Simulation summary

When a Hf atom occupying an Al lattice site (Hf_Al) in rhombohedral LaAlO3 in R-3c, #167 is calculated with r2SCAN, the Bader charge of the Hf atom (defect charge +1) is 2.62 e.